DFT results

Task: estimate the r2SCAN result for AlAuCa(1 0 0) surface (P4/nmm, #129) (film 6.4 angstroms in thickness).
Answer: surface formation energy 1.03 J/m2

Task: estimate the HSE06 result for Co4Fe(1 0 0) surface (I4/m, #87) (film 9.4 angstroms in thickness) (remark: doubtful: it includes the strain energy of another functional's geometry).
Answer: surface formation energy 2.42 J/m2

Q: What does MACE-MPA-0 (machine-learned potential) give for MoSrF6(1 1 0) surface (Fm-3m, #225) (film 9.2 angstroms in thickness)?
A: The surface formation energy is 0.60 J/m2.

Task: estimate the LDA result for L21 InPt2Sc(1 1 0) surface (film 11.5 angstroms in thickness) (remark: doubtful: it includes the strain energy of another functional's geometry).
Answer: surface formation energy 1.36 J/m2

Q: What does HSE06 give for Ti5Sb3(1 0 1) surface (I4/mcm, #140) (film 9.6 angstroms in thickness) (remark: doubtful: it includes the strain energy of another functional's geometry)?
A: The surface formation energy is 0.95 J/m2.

Q: What does TM give for AgAuHf(1 0 0) surface (P4/nmm, #129) (film 8.6 angstroms in thickness) (remark: doubtful: it includes the strain energy of another functional's geometry)?
A: The surface formation energy is 1.99 J/m2.

Task: estimate the r2SCAN result for ZnP2(1 0 0) surface (Pna21, #33) (film 4.6 angstroms in thickness).
Answer: surface formation energy 0.61 J/m2

Task: estimate the r2SCAN+rVV10 result for Ag3CsSe2(1 0 0) surface (C2/m, #12) (film 22.8 angstroms in thickness).
Answer: surface formation energy 0.59 J/m2

Q: What does HSE06 give for Zn4Au3Rh2(10-10) surface (P-3m1, #164) (film 11.1 angstroms in thickness) (remark: doubtful: it includes the strain energy of another functional's geometry)?
A: The surface formation energy is 1.53 J/m2.

Task: estimate the MACE-MPA-0 (machine-learned potential) result for the (11-20) surface of Sr3Ca5 (R-3m) (10.0 Å film).
Answer: surface formation energy 0.39 J/m2

Q: What does HSE06 give for InAgAu(1 1 0) surface (I4mm, #107) (film 10.1 angstroms in thickness) (remark: doubtful: it includes the strain energy of another functional's geometry)?
A: The surface formation energy is 0.44 J/m2.

Q: What does r2SCAN give for AlGa2InO6(0 0 1) surface (C2/c, #15) (film 10.4 angstroms in thickness)?
A: The surface formation energy is 1.50 J/m2.

Task: estimate the optB86b-vdW result for SbAs2Se6(1 1 0) surface (C2/c, #15) (film 15.8 angstroms in thickness) (remark: doubtful: it includes the strain energy of another functional's geometry).
Answer: surface formation energy 0.36 J/m2

Task: estimate the HSE06 result for Nb8Ta3(0 0 1) surface (C2/m, #12) (film 18.6 angstroms in thickness) (remark: doubtful: it includes the strain energy of another functional's geometry).
Answer: surface formation energy 2.68 J/m2

Task: estimate the r2SCAN result for the (010) surface of KLiO (Cmce) (9.5 Å film).
Answer: surface formation energy 0.98 J/m2

Q: What does r2SCAN give for Hf2CN4(11-20) surface (P-3m1, #164) (film 5.3 angstroms in thickness)?
A: The surface formation energy is 1.51 J/m2.

Q: What does r2SCAN+SOC give for the (11-20) surface of Ba2SrCa (R3m) (6.2 Å film) (remark: doubtful: it includes the strain energy of another functional's geometry)?
A: The surface formation energy is 0.38 J/m2.

Q: What does SevenNet-0 (machine-learned potential) give for ZnPt2Fe(1 1 0) surface (P4/mmm, #123) (film 7.8 angstroms in thickness)?
A: The surface formation energy is 1.02 J/m2.

Q: What does PBEsol give for IrTi2O5(0 0 1) surface (C2/m, #12) (film 9.7 angstroms in thickness)?
A: The surface formation energy is 1.44 J/m2.

Q: What does HSE06 give for Ni4Sc5Mg(1 0 1) surface (P4/mmm, #123) (film 12.4 angstroms in thickness) (remark: doubtful: it includes the strain energy of another functional's geometry)?
A: The surface formation energy is 1.66 J/m2.

Q: What does MS1 give for the (010) surface of MgPb2S3 (Immm) (11.5 Å film) (remark: doubtful: it includes the strain energy of another functional's geometry)?
A: The surface formation energy is 0.11 J/m2.

Task: estimate the PET-OMAD-S (machine-learned potential) result for Mo4W2Ta2Ti(1 0 0) surface (C2/m, #12) (film 12.8 angstroms in thickness).
Answer: surface formation energy 3.26 J/m2

Task: estimate the PBEsol result for the (101) surface of Ag5Se4 (I4/m) (11.8 Å film) (remark: doubtful: the cells may differ in a second way, such as a distortion that only some of them made, so their differences needn't come from the stated change).
Answer: surface formation energy 0.08 J/m2

Task: estimate the LDA result for Zn2PdMg4(0001) surface (R-3m, #166) (film 7.2 angstroms in thickness) (remark: doubtful: it includes the strain energy of another functional's geometry).
Answer: surface formation energy 0.86 J/m2

Task: estimate the LDA result for the (001) surface of LaNiGe2 (Cmcm) (4.2 Å film) (remark: doubtful: it includes the strain energy of another functional's geometry).
Answer: surface formation energy 1.41 J/m2

Q: What does r2SCAN give for Al3Ca2(1 0 0) surface (Fdd2, #43) (film 10.1 angstroms in thickness)?
A: The surface formation energy is 0.94 J/m2.

Q: What does r2SCAN give for PdPtTe4(1 1 0) surface (C2/m, #12) (film 11.9 angstroms in thickness)?
A: The surface formation energy is 0.67 J/m2.

Q: What does r2SCAN give for the (110) surface of Ag3Cu7 (P4mm) (3.9 Å film)?
A: The surface formation energy is 1.38 J/m2.

Task: estimate the LDA result for PdRu6Nb5(0 0 1) surface (Immm, #71) (film 19.1 angstroms in thickness) (remark: doubtful: it includes the strain energy of another functional's geometry).
Answer: surface formation energy 2.97 J/m2

Q: What does AM05 give for TaCaGe(1 0 1) surface (P4/nmm, #129) (film 7.2 angstroms in thickness) (remark: doubtful: it includes the strain energy of another functional's geometry)?
A: The surface formation energy is 1.83 J/m2.

Task: estimate the MACE-MPA-0 (machine-learned potential) result for Zn4CuHf5(1 0 1) surface (P4/mmm, #123) (film 9.5 angstroms in thickness).
Answer: surface formation energy 1.77 J/m2

Task: estimate the r2SCAN result for Ag2Au7(0001) surface (P-31m, #162) (film 14.2 angstroms in thickness).
Answer: surface formation energy 0.80 J/m2